Computed values

[RPA@PBEsol//r²SCAN+rVV10] NH₃ on partially silylated alpha-cristobalite SiO₂(101) with 2.4 OSiMe3 and 2.4 OH per nm², adsorbed as the whole molecule, 0.61 per square nanometre (remark: not checked against measurements; one of several forms of this termination): ΔE_ads (negative means binding) = -0.57 eV